RPBE on rescaled PBEsol geometries gives a kink in the A-type step on the (111) surface of Al in Fm$\bar{3}$m (from the unreconstructed (659) vicinal surface, kink spacing 9.9 Å, terrace width 9.4 Å) (remark: the same calculation in r2SCAN+rVV10 missed its lab check; not converged with the slab's thickness or the k-mesh) a formation energy per kink of 52 meV, an estimated mean separation of thermally excited kinks (25 °C, independent-kink approximation) of 1.4 nm, an estimated mean separation of thermally excited kinks (200 °C, independent-kink approximation) of 0.80 nm and an estimated mean separation of thermally excited kinks (400 °C, independent-kink approximation) of 0.63 nm.